compound	case	theory	remark	mean polar displacement of Ti along a [Å]	mean polar displacement of Ti along b [Å]	mean polar displacement of Ti along c [Å]
anatase TiO2 with 1 Be for Ti and 1 interstitial Be in 8 formula units	lowest arrangement found, stress-free, space group P1, the ideal anatase cell's axes a ≤ b	LDA	not checked against measurements; includes local shifts around the defects	0.013	0.018	0.029